HSE gives Sc2CrF8 (space group C2/m) a smallest interatomic separation of 1.932 Å.

GGA-PBEsol gives La8PdSn2 (space group C2/m) a smallest interatomic separation of 2.898 Å.

GGA-PBEsol predicts that InAlSb2 (space group Cm) has a smallest interatomic separation of 2.795 Å.

GGA-PBEsol predicts that MnFe4PtNi2 (space group Cm) has a smallest interatomic separation of 2.377 Å.

r²SCAN gives In4AlP2Sb3 (space group C2) a smallest interatomic separation of 2.399 Å.

HSE predicts that In2Al2AsSb3 (space group P1) has a smallest interatomic separation of 2.558 Å.

r²SCAN predicts that the (10-10) bcc vanadium metal surface (11.1 Å thick film) (remark: doubtful) has a smallest interatomic separation of 2.309 Å.

r²SCAN predicts that Au2Ag7Ga2 (space group C2/m) has a smallest interatomic separation of 2.641 Å.

r²SCAN gives Al2V2O7 (space group C2/c) a smallest interatomic separation of 1.721 Å.

HSE gives Ga6P5Sb (space group Cm) a smallest interatomic separation of 2.216 Å.

r²SCAN gives the (101) surface of V5Se4 (space group I4/m) (9.2 Å film) a smallest interatomic separation of 2.342 Å.

r²SCAN gives Zr3Ru2Si4 (space group C2/m) a smallest interatomic separation of 2.333 Å.

r²SCAN gives PtAu3In2 (space group C2/m) a smallest interatomic separation of 2.713 Å.

HSE gives Ba7Sb4O (space group C2/m) a smallest interatomic separation of 2.392 Å.

r²SCAN predicts that BaCaZn (space group C2/m) has a smallest interatomic separation of 2.556 Å.

r²SCAN predicts that Ca2GaGeAs (space group P2_1/m) has a smallest interatomic separation of 2.371 Å.